HSE06+D3(BJ) gives Ca₂IrNi in No. 160 (remark: doubtful: the run may have ended in a false, metastable or unconverged electronic or spin state; without LO-TO splitting) a top optical phonon of 213 cm-1.
HSE06 predicts that RbLiCdS₂ in No. 156 has a theoretical smallest direct gap of 2.464 eV.
SevenNet-l3i5 (machine-learned potential) predicts that L12 CrPd₃ in No. 221 (remark: not the ground state) has a lowest optical phonon at the zone centre (negative if imaginary) of 88.35 cm⁻¹.
PET-OMat-S+D3(BJ) (machine-learned potential) gives SrCaMgP₂ in No. 36 a bulk modulus of 48 GPa.